formula	space group	theory	remark	E$_{f}$ [eV/atom]	expt.
MgGa$_{2}$Zn$_{2}$	I4/mmm, No. 139	hybrid DFT (HSE06)	-	-0.04	-
Na2MgZnSTe2	Cm	PET-OMAD-S (machine-learned potential)	-	-0.85	-
half-Heusler LuPtBi	F-43m	SCAN	-	-1.19	-
In$_{2}$Al$_{2}$PBi$_{3}$	P$\bar{4}$m2, No. 115	DFT (r2SCAN)	-	-0.07	-
Nb$_{5}$Ga	Cmmm, No. 65	hybrid DFT (HSE06)	-	-0.17	-
BaPtGa$_{3}$	I4mm, No. 107	hybrid DFT (HSE06)	-	-0.70	-
NbGe$_{2}$	Fddd, No. 70	DFT (r2SCAN)	-	-0.29	NbGe2 (P6222): formation enthalpy -20.8 kcal/mol (298 K)
K2ThPbSeS3	Pm	LAK	doubtful: it includes the strain energy of another functional's geometry	-1.70	-
ScPt$_{2}$In	I$\bar{4}$m2, No. 119	MACE-MPA-0 (machine-learned potential)	-	-0.87	-
Ba$_{2}$Pb$_{2}$SbSe$_{2}$Br	I4/mmm, No. 139	r2SCAN+rVV10	doubtful: it includes the strain energy of another functional's geometry	-1.30	-
PdGaSn	F$\bar{4}$3m, No. 216	MS-B86bl	-	-0.48	-
Sc2MnIr2Sn	P-3m1	MACE-MPA-0 (machine-learned potential)	-	-0.60	-
Sr2P	Pnnm	WC	-	-0.90	-
GaAl$_{4}$P$_{5}$	I$\bar{4}$, No. 82	DFT (PBEsol)	-	-0.54	-
V3W5	Im-3m	PET-OMat-S (machine-learned potential)	-	-0.08	-
SrNiGeZn$_{2}$	Cmcm, No. 63	hybrid DFT (HSE06)	-	-0.31	-